First-principles data

| crystal | space group | functional | remark | formation energy [eV/atom] | experiment |
|---|---|---|---|---|---|
| SnO2 | P3_221 | WC | doubtful: it includes the strain energy of another functional's geometry | -1.35 | SnO2 (rutile, P42/mnm): formation enthalpy -138.8 kcal/mol |
| ordered WSe0.5Te1.5 | Imm2 | rev-vdW-DF2 | - | -0.16 | - |